Calculated properties

compound  space group  case  functional  result
Ge6Se5Te  C2/m  biaxial ε∥ = -1%, (010) plane  r2SCAN meta-GGA  maximum distance from Ge to its first-shell neighbors 3.177 angstrom
TaVGe  Imma  -1.6% uniaxial strain along [100]  r2SCAN meta-GGA  maximum distance from Ge to its first-shell neighbors 2.951 angstrom; strain averaged over the two transverse directions 0.454 %
SnGe  C2/m  -3.6% biaxial strain in the (010) plane  r2SCAN meta-GGA  maximum distance from Ge to its first-shell neighbors 2.540 angstrom
C54 titanium digermanide  -  ε_[100] = +2%, uniaxial  r2SCAN meta-GGA  maximum distance from Ge to its first-shell neighbors 2.961 angstrom; strain averaged over the two transverse directions -0.265 %